Calculated properties

crystal & symmetry & system & theory & remark & result \\
\hline
Sr2Sc2(B2O5)(BO3)2 & P-1, #2 & V_Sr & hybrid DFT (HSE06) & - & transition level ε(0/1-) measured from the VBM 0.60 eV; transition level ε(0/1-) measured down from the CBM 5.87 eV; transition level ε(1-/2-) measured from the VBM 1.23 eV; transition level ε(1-/2-) measured down from the CBM 5.23 eV \\
CaTi2O5 & Pbam, #55 & O_i & r2SCAN with HSE06 band edges & further charges may be stable & transition level ε(3+/2+) measured from the VBM 0.71 eV; transition level ε(3+/2+) measured down from the CBM 3.58 eV; transition level ε(2+/0) measured from the VBM 0.97 eV; transition level ε(2+/0) measured down from the CBM 3.32 eV; transition level ε(0/2-) measured from the VBM 2.35 eV; transition level ε(0/2-) measured down from the CBM 1.94 eV \\